DFT results

With HSE06 hybrid DFT, we obtain for YLuV2Se8 (I-4) (ε_biax = +1.5% in the (001) plane) a theoretical smallest direct gap of 0.884 eV.